Relaxed structures from a DFT study of Ni on Si's site at the Si core of the 90° Shockley partial in SiC (F-43m)

They can include metastable forms and reference structures, such as a clean host or a free molecule. Learned potentials proposed many of the starting structures, and made any amorphous part.

The defect in the dipole's cell (C288NiSi287), relaxed in r2SCAN:
576
Lattice="15.0888 -15.1411 0.0158 16.9147 15.1411 -0.0209 0 0 12.3218" pbc="T T T"
C 8.442 -7.879 0.016
Si 15.609 -7.254 0.006
C 15.644 -5.363 0.006
C 20.928 -5.384 0.007
Si 22.701 -4.788 0.024
Si 6.606 -4.687 0.01
Si 17.432 -4.735 0.004
C 22.753 -2.902 0.025
C 27.847 -2.917 0.007
C 6.533 -2.792 0.004
C 17.537 -2.846 0.001
Si 2.884 -2.196 0.007
Si 14.026 -2.195 0
C 2.65 -0.306 0.007
Si 6.09 0.382 0.029
C 16.274 2.211 -0.002
C 27.27 2.159 0.004
C 5.87 2.263 0.003
C 11.069 2.341 0.006
Si 18.076 2.842 -0.005
Si 29.046 2.831 -0.009
Si 12.819 2.895 0.005
C 18.152 4.733 0.001
C 23.549 4.683 0.028
C 12.864 4.762 0.01
Si 25.352 5.333 0.004
Si 9.341 5.384 -0.004
Si 14.627 5.376 0.005
Si 19.949 5.355 0.005
C 9.34 7.24 0.001
C 14.636 7.255 0.007
C 19.967 7.255 0.002
Si 11.103 7.85 0.022
Si 16.4 7.888 0
Si 21.757 7.89 0.006
C 11.082 9.714 0.049
C 16.365 9.776 -0.005
C 21.734 9.794 -0.005
Si 12.828 10.354 0.006
Si 18.13 10.41 -0.008
C 18.037 12.302 -0.018
Si 23.544 2.756 0.065
Si 24.524 -2.324 0.171
Si 10.888 0.498 0.151
C 25.057 -0.5 0.606
Si 8.812 0.523 1.249
C 26.593 -0.493 1.315
C 13.056 -12.934 1.543
Si 14.819 -12.295 1.546
C 14.74 -10.405 1.546
C 20.028 -10.363 1.534
Si 16.509 -9.771 1.546
C 11.13 -7.882 1.545
C 16.492 -7.885 1.545
C 21.776 -7.88 1.541
Si 12.93 -7.251 1.547
Si 18.263 -7.252 1.544
C 18.293 -5.37 1.544
C 7.552 -5.293 1.546
C 12.964 -5.349 1.546
Si 20.067 -4.755 1.546
Si 9.369 -4.656 1.511
Si 14.771 -4.728 1.546
C 20.149 -2.87 1.541
C 14.875 -2.835 1.547
C 9.419 -2.73 1.458
Si 11.34 -2.15 1.53
Si 16.693 -2.204 1.539
C 22.17 -0.382 1.49
C 16.931 -0.318 1.525
Si 18.757 0.31 1.498
Si 30.18 0.313 1.505
C 3.257 2.23 1.533
C 13.648 2.22 1.544
C 18.959 2.199 1.528
C 8.45 2.335 1.502
Si 15.424 2.85 1.542
Si 20.794 2.804 1.533
Si 4.977 2.91 1.522
Si 10.201 2.95 1.538
C 15.495 4.737 1.544
C 20.846 4.71 1.543
C 26.245 4.668 1.538
C 10.221 4.798 1.546
Si 6.695 5.404 1.514
Si 11.99 5.382 1.549
Si 17.274 5.368 1.541
C 17.291 7.26 1.541
C 22.668 7.254 1.548
Si 13.748 7.873 1.549
Si 19.071 7.892 1.54
C 13.715 9.751 1.549
C 19.042 9.788 1.535
Si 15.464 10.396 1.536
Si 20.822 10.433 1.534
C 15.374 12.282 1.522
Si 17.113 12.931 1.52
C 16.9 14.823 1.507
Si 11.132 -9.801 1.55
Si 23.546 -7.293 1.553
Si 7.545 -7.227 1.558
C 23.543 -5.445 1.561
Si 25.292 -4.838 1.626
C 3.826 -2.813 1.553
Si 21.924 -2.273 1.554
Si 26.967 -2.329 1.554
Si 5.609 -2.13 1.562
C 11.756 -0.302 1.591
C 5.307 -0.248 1.602
Si 3.481 0.345 1.56
Si 13.497 0.328 1.558
Si 26.27 2.728 1.551
Si 22.654 5.33 1.567
C 11.99 7.245 1.559
C 25.264 -2.994 1.715
C 24.384 2.108 1.656
Si 23.919 0.232 1.869
C 9.124 -0.276 2.937
Si 8.61 -2.097 3.028
C 29.285 -0.335 3.007
Si 21.338 0.268 3.019
Si 27.405 0.266 2.961
Si 7.574 2.962 3.028
C 15.714 -12.926 3.087
Si 17.462 -12.285 3.09
C 12.052 -10.42 3.087
C 17.395 -10.401 3.087
Si 13.836 -9.781 3.086
Si 19.149 -9.758 3.083
C 8.442 -7.883 3.095
C 13.824 -7.885 3.086
C 19.132 -7.887 3.085
Si 15.609 -7.255 3.086
Si 20.895 -7.272 3.083
Si 10.237 -7.229 3.084
C 15.645 -5.365 3.086
C 20.904 -5.415 3.087
C 10.258 -5.302 3.072
Si 22.67 -4.845 3.094
Si 12.081 -4.703 3.088
Si 17.431 -4.736 3.085
Si 6.654 -4.632 3.09
C 22.676 -3.019 3.09
C 27.85 -2.902 3.101
C 12.167 -2.806 3.098
C 17.532 -2.848 3.082
C 6.649 -2.661 3.086
Si 2.866 -2.197 3.084
Si 14.024 -2.189 3.092
Si 19.324 -2.225 3.079
C 2.616 -0.306 3.08
C 14.299 -0.307 3.111
C 19.542 -0.336 3.058
Si 0.822 0.324 3.066
Si 10.883 0.348 3.104
Si 16.103 0.324 3.086
C 11.022 2.238 3.068
C 16.286 2.212 3.08
C 21.657 2.156 3.097
C 27.246 2.165 3.063
C 5.818 2.36 3.069
Si 18.086 2.841 3.074
Si 29.035 2.821 3.058
Si 12.794 2.856 3.081
C 12.848 4.736 3.087
C 18.159 4.735 3.079
C 23.546 4.682 3.128
C 7.577 4.813 3.051
Si 25.352 5.329 3.086
Si 9.342 5.403 3.078
Si 14.619 5.363 3.084
Si 19.956 5.358 3.082
C 14.63 7.245 3.086
C 9.339 7.256 3.085
C 19.977 7.265 3.079
Si 11.108 7.848 3.104
Si 16.396 7.883 3.081
Si 21.772 7.907 3.084
C 11.092 9.701 3.131
C 16.361 9.771 3.076
C 21.764 9.831 3.074
Si 12.828 10.359 3.095
Si 18.125 10.406 3.072
C 18.026 12.295 3.062
Si 14.468 12.918 3.054
Si 6.007 0.507 3.191
Si 23.533 2.758 3.185
Si 24.357 -2.348 3.268
C 23.844 -0.513 3.732
Si 8.099 0.518 4.231
C 22.303 -0.503 4.405
C 26.736 -0.379 4.546
C 13.04 -12.937 4.622
Si 14.81 -12.3 4.627
C 14.735 -10.409 4.629
C 20.028 -10.361 4.633
Si 11.15 -9.779 4.629
Si 16.505 -9.774 4.628
C 11.14 -7.87 4.624
C 16.489 -7.887 4.628
C 21.777 -7.875 4.625
Si 18.26 -7.256 4.627
Si 23.547 -7.281 4.64
Si 7.544 -7.231 4.635
Si 12.935 -7.246 4.626
C 18.287 -5.377 4.627
C 23.545 -5.427 4.647
C 7.55 -5.3 4.63
C 12.97 -5.349 4.625
Si 20.061 -4.768 4.626
Si 9.366 -4.662 4.624
Si 14.774 -4.728 4.627
C 20.135 -2.894 4.623
C 3.807 -2.831 4.618
C 14.882 -2.839 4.628
C 9.406 -2.736 4.621
Si 21.906 -2.33 4.613
Si 26.961 -2.272 4.632
Si 16.695 -2.204 4.625
Si 5.574 -2.143 4.618
C 16.932 -0.318 4.626
Si 3.417 0.336 4.634
Si 18.738 0.314 4.606
Si 30.155 0.31 4.569
C 3.252 2.23 4.619
C 13.641 2.222 4.624
C 18.947 2.204 4.619
C 8.436 2.325 4.552
Si 15.424 2.847 4.619
Si 20.774 2.818 4.622
Si 26.341 2.808 4.636
Si 4.976 2.912 4.617
Si 10.195 2.904 4.6
C 15.494 4.735 4.623
C 20.839 4.72 4.627
C 26.28 4.712 4.621
C 10.216 4.77 4.611
Si 22.647 5.341 4.648
Si 6.696 5.408 4.598
Si 11.984 5.372 4.628
Si 17.275 5.365 4.62
C 11.988 7.237 4.64
C 17.29 7.256 4.62
C 22.664 7.259 4.629
Si 13.748 7.868 4.628
Si 19.07 7.886 4.619
C 13.717 9.742 4.628
C 19.037 9.78 4.612
Si 15.463 10.396 4.615
Si 20.815 10.422 4.611
C 15.371 12.287 4.601
Si 17.111 12.932 4.599
C 16.891 14.825 4.582
Si 25.302 -4.825 4.685
C 25.279 -2.973 4.74
Si 11.3 -2.152 4.653
C 5.158 -0.281 4.661
C 11.603 -0.271 4.693
Si 13.444 0.339 4.65
C 24.558 2.142 4.741
Si 24.99 0.259 4.953
C 7.799 -0.292 5.904
Si 21.511 0.258 6.05
Si 8.313 -2.135 6.082
C 19.631 -0.339 6.105
C 29.364 -0.338 6.125
Si 27.569 0.264 6.081
Si 6.047 0.359 6.149
C 21.689 2.157 6.139
C 5.876 2.253 6.136
Si 7.588 2.944 6.096
C 7.577 4.796 6.128
Si 9.344 5.39 6.149
C 18.031 12.299 6.143
Si 14.472 12.908 6.142
C 15.713 -12.926 6.17
Si 17.462 -12.285 6.171
C 12.055 -10.413 6.171
C 17.397 -10.399 6.17
Si 13.837 -9.777 6.171
Si 19.152 -9.748 6.168
C 8.442 -7.881 6.176
C 13.823 -7.882 6.169
C 19.139 -7.874 6.169
Si 15.608 -7.254 6.169
Si 20.909 -7.259 6.168
Si 10.24 -7.237 6.166
C 15.644 -5.363 6.169
C 20.928 -5.384 6.171
C 10.269 -5.323 6.155
Si 22.701 -4.788 6.186
Si 6.599 -4.698 6.167
Si 12.087 -4.711 6.167
Si 17.432 -4.735 6.167
C 22.753 -2.902 6.186
C 27.847 -2.916 6.168
C 6.522 -2.808 6.158
C 12.187 -2.819 6.17
C 17.537 -2.846 6.165
Si 2.875 -2.198 6.166
Si 14.027 -2.195 6.17
Si 19.336 -2.222 6.156
C 2.624 -0.309 6.189
C 14.28 -0.312 6.178
Si 0.815 0.322 6.163
Si 16.084 0.323 6.16
C 16.274 2.211 6.163
C 27.27 2.159 6.166
C 11.078 2.351 6.152
Si 18.077 2.841 6.158
Si 23.544 2.756 6.226
Si 29.045 2.831 6.154
Si 12.826 2.901 6.161
C 18.152 4.733 6.163
C 23.549 4.682 6.189
C 12.868 4.767 6.168
Si 25.351 5.332 6.164
Si 14.63 5.379 6.165
Si 19.949 5.353 6.166
C 9.34 7.244 6.159
C 14.637 7.256 6.167
C 19.966 7.252 6.163
Si 11.104 7.853 6.182
Si 16.4 7.888 6.161
Si 21.755 7.886 6.166
C 11.082 9.716 6.209
C 16.364 9.775 6.156
C 21.73 9.788 6.154
Si 12.828 10.355 6.167
Si 18.127 10.409 6.151
Si 24.524 -2.324 6.332
Si 10.912 0.504 6.273
C 25.057 -0.5 6.767
Si 8.797 0.512 7.221
C 26.592 -0.493 7.476
C 9.389 -2.717 7.616
C 8.458 2.321 7.6
C 13.056 -12.934 7.707
Si 14.818 -12.295 7.71
C 14.74 -10.406 7.71
C 20.039 -10.381 7.698
Si 11.131 -9.801 7.713
Si 16.508 -9.772 7.709
C 11.129 -7.883 7.709
C 16.492 -7.885 7.708
C 21.779 -7.893 7.706
Si 12.929 -7.251 7.71
Si 18.263 -7.253 7.708
Si 23.548 -7.298 7.715
Si 7.543 -7.233 7.718
C 18.293 -5.371 7.707
C 23.543 -5.449 7.722
C 7.546 -5.302 7.705
C 12.964 -5.35 7.711
Si 20.068 -4.756 7.71
Si 9.359 -4.655 7.673
Si 14.77 -4.729 7.71
C 20.15 -2.871 7.703
C 3.823 -2.817 7.71
C 14.875 -2.836 7.712
Si 21.924 -2.274 7.716
Si 26.966 -2.33 7.716
Si 5.608 -2.161 7.716
Si 16.693 -2.205 7.703
Si 11.318 -2.142 7.694
C 22.171 -0.383 7.651
C 16.93 -0.319 7.692
Si 3.49 0.344 7.719
Si 13.466 0.332 7.731
Si 18.757 0.31 7.662
Si 30.178 0.312 7.671
C 3.272 2.226 7.693
C 13.637 2.221 7.707
C 18.958 2.198 7.691
Si 26.27 2.728 7.712
Si 15.418 2.848 7.705
Si 20.793 2.803 7.695
Si 5 2.889 7.672
Si 10.2 2.953 7.678
C 15.492 4.736 7.706
C 20.845 4.708 7.704
C 26.244 4.668 7.699
C 10.22 4.799 7.698
Si 22.653 5.327 7.728
Si 6.705 5.387 7.679
Si 11.989 5.382 7.706
Si 17.272 5.367 7.703
C 11.989 7.245 7.718
C 17.289 7.258 7.702
C 22.666 7.25 7.709
Si 13.748 7.873 7.709
Si 19.069 7.889 7.701
C 13.715 9.75 7.71
C 19.039 9.786 7.695
Si 15.464 10.396 7.697
Si 20.819 10.426 7.693
C 15.373 12.281 7.684
Si 17.113 12.93 7.682
C 16.895 14.822 7.678
Si 25.292 -4.84 7.788
C 5.363 -0.268 7.76
C 11.701 -0.286 7.765
C 24.384 2.107 7.817
C 25.264 -2.996 7.877
Si 23.92 0.232 8.03
C 8.931 -0.224 8.918
Si 27.403 0.265 9.123
C 15.724 -12.927 9.248
C 12.051 -10.42 9.249
C 17.399 -10.404 9.248
Si 13.835 -9.781 9.248
Si 19.156 -9.767 9.244
C 13.823 -7.886 9.248
C 19.135 -7.894 9.246
Si 15.608 -7.256 9.247
Si 20.899 -7.28 9.245
Si 10.234 -7.226 9.246
C 15.645 -5.366 9.247
C 20.905 -5.421 9.248
C 10.252 -5.294 9.234
Si 6.644 -4.651 9.249
Si 12.077 -4.698 9.249
Si 17.431 -4.737 9.246
C 17.534 -2.849 9.243
C 6.626 -2.701 9.243
Si 2.874 -2.2 9.246
Si 19.324 -2.225 9.24
Si 8.532 -2.087 9.178
C 2.644 -0.308 9.244
C 19.544 -0.337 9.219
C 29.281 -0.336 9.17
Si 0.834 0.323 9.229
Si 16.091 0.323 9.248
Si 21.339 0.267 9.18
C 16.279 2.21 9.241
C 27.245 2.164 9.225
C 5.861 2.308 9.222
C 10.996 2.252 9.225
Si 18.082 2.839 9.236
Si 29.035 2.821 9.22
Si 7.617 2.884 9.188
Si 12.776 2.856 9.241
C 12.841 4.736 9.247
C 18.156 4.733 9.24
C 7.589 4.765 9.213
Si 25.352 5.329 9.247
Si 9.342 5.387 9.239
Si 14.614 5.362 9.245
Si 19.954 5.356 9.244
C 9.338 7.244 9.247
C 14.628 7.244 9.247
C 19.974 7.261 9.24
Si 16.395 7.882 9.242
Si 21.768 7.901 9.245
C 16.361 9.771 9.237
C 21.757 9.822 9.234
Si 18.126 10.406 9.233
C 18.031 12.297 9.223
Si 14.467 12.916 9.216
Si 17.474 -12.286 9.251
C 8.441 -7.882 9.257
Si 22.67 -4.849 9.255
C 22.676 -3.022 9.252
C 27.85 -2.904 9.263
C 12.155 -2.8 9.257
Si 14.015 -2.19 9.253
C 14.277 -0.308 9.274
Si 10.762 0.381 9.257
Si 6.087 0.483 9.324
C 21.657 2.156 9.258
Si 23.532 2.757 9.346
C 23.545 4.682 9.289
Si 11.106 7.843 9.265
C 11.091 9.697 9.292
Si 12.827 10.357 9.256
Si 24.357 -2.35 9.429
C 23.844 -0.515 9.893
Ni 8.169 0.377 10.486
C 22.304 -0.503 10.566
C 26.735 -0.381 10.708
Si 30.158 0.31 10.728
C 16.896 14.824 10.739
C 13.042 -12.938 10.781
Si 14.813 -12.3 10.786
C 14.737 -10.409 10.788
C 20.04 -10.378 10.787
Si 11.149 -9.778 10.79
Si 16.506 -9.775 10.787
C 11.139 -7.869 10.784
C 16.489 -7.888 10.787
C 21.781 -7.891 10.784
Si 18.26 -7.258 10.784
Si 23.548 -7.289 10.801
Si 7.543 -7.231 10.798
Si 12.935 -7.245 10.786
C 18.288 -5.378 10.786
C 23.545 -5.433 10.808
C 7.546 -5.3 10.792
C 12.969 -5.349 10.783
Si 20.061 -4.77 10.785
Si 25.301 -4.829 10.846
Si 14.773 -4.729 10.785
Si 9.355 -4.648 10.782
C 20.135 -2.895 10.783
C 3.818 -2.827 10.782
C 14.881 -2.84 10.785
C 9.381 -2.705 10.772
Si 21.906 -2.331 10.773
Si 26.96 -2.273 10.793
Si 5.593 -2.158 10.782
Si 16.694 -2.205 10.783
Si 11.277 -2.143 10.807
C 5.268 -0.279 10.805
C 11.523 -0.26 10.845
C 16.932 -0.32 10.781
Si 3.466 0.342 10.784
Si 13.406 0.342 10.803
Si 18.737 0.313 10.764
C 3.274 2.228 10.775
C 13.625 2.222 10.783
C 18.946 2.204 10.779
C 8.418 2.295 10.759
Si 15.415 2.845 10.779
Si 20.773 2.818 10.782
Si 26.34 2.808 10.797
Si 5.005 2.895 10.785
Si 10.18 2.881 10.779
C 15.489 4.734 10.784
C 20.838 4.719 10.788
C 26.279 4.713 10.782
C 10.205 4.757 10.779
Si 22.646 5.341 10.81
Si 6.709 5.385 10.759
Si 11.978 5.362 10.792
Si 17.272 5.364 10.781
C 11.983 7.231 10.802
C 17.289 7.256 10.781
C 22.663 7.259 10.79
Si 13.745 7.864 10.789
Si 19.07 7.886 10.781
C 13.716 9.74 10.789
C 19.039 9.782 10.773
Si 15.463 10.396 10.776
Si 20.818 10.422 10.774
C 15.372 12.286 10.762
Si 17.114 12.931 10.76
C 25.279 -2.976 10.901
C 24.558 2.142 10.902
Si 24.989 0.259 11.114
Si 21.511 0.259 12.21
Si 27.569 0.264 12.241
C 15.717 -12.927 12.325
Si 17.467 -12.286 12.329
C 12.055 -10.413 12.331
C 17.399 -10.399 12.326
Si 13.838 -9.777 12.33
Si 19.153 -9.748 12.321
C 13.823 -7.881 12.328
C 19.14 -7.874 12.323
Si 20.909 -7.259 12.323
Si 10.239 -7.234 12.324
C 10.267 -5.318 12.309
Si 12.087 -4.709 12.321
C 12.185 -2.817 12.317
Si 19.335 -2.222 12.315
Si 8.332 -2.105 12.278
C 7.806 -0.267 12.299
C 14.278 -0.312 12.319
C 19.631 -0.339 12.264
C 29.364 -0.339 12.283
Si 0.828 0.323 12.311
Si 16.083 0.323 12.311
C 21.689 2.157 12.299
Si 7.589 2.922 12.29
C 7.578 4.788 12.302
Si 14.473 12.908 12.302
